Computed values

compound & symmetry & system & theory & remark & result \\
\hline
MnPt3O8 & - & Cr_Pt center in a sheet, 1 out of 9 & HISS & - & ionization potential 9.02 eV \\
Ga2Al3BAs6 & Cm, monoclinic & Ga_i (q = 0) center, 72-atom simulation cell & r2SCAN meta-GGA & - & net magnetic moment of the simulation cell (spin only) 1 μB; largest on-site spin moment 0.080 μB \\
YRhAl4Ge2 & R-3m, rhombohedral & (11-20) slab, 6.1 Å thick film & DFT (PBEsol) & - & vacuum work function 4.34 eV \\
Sc2Cu2Zn3 & C2/m, monoclinic & (100) slab, 4.2 Å thick film & r2SCAN+D3(BJ) & - & density of states N(E) averaged over approximately E_F ± 0.2 eV 0.680 states/eV per atom \\
TaVPt14 & P4/mmm & neutral V-on-Pt antisite (site 5 of 5), 32-atom cell, from the pure elements & r2SCAN+D3(BJ) & doubtful: it includes the strain energy of another functional's geometry & energy of formation -1.56 eV \\
SrY3In2 & Pmc21, orthorhombic & (110) slab, 4.7 Å thick film & optPBE-vdW & - & vacuum work function 3.38 eV \\
Cs2NaFeBr6 & I4/mmm & Rb substituting for Cs, 1 in 6 & HSE06 hybrid DFT & not the ground state; doubtful: it includes the strain energy of another functional's geometry & energy of substitution 0.21 eV \\
LaAuBi2 & P4/nmm, tetragonal & Ag_Au center, 1 out of 8 & AM05 & - & density of states N(E) averaged over approximately E_F ± 0.4 eV 0.387 states/eV per atom \\